| compound | space group | case | theory | work function [eV] |
|---|---|---|---|---|
| SrAuP (100) | I-4m2, No. 119 | 6.4 Å thick film | r²SCAN | 3.46 |
| BaAu (100) | Pnma, No. 62 | 16.5 Å thick film | optB88-vdW | 2.26 |